DFT results

GeSiCSn [#24], +1% uniaxial strain along [010] by r²SCAN (remark: doubtful) => hole mass (harmonic mean over directions) 0.236 m_e